With r2SCAN meta-GGA, we obtain for ScTa2Ir9 (P4/mmm) a wavelength of the reflectance dip of 690 nm and a minimum reflectance of the dip of 48 %.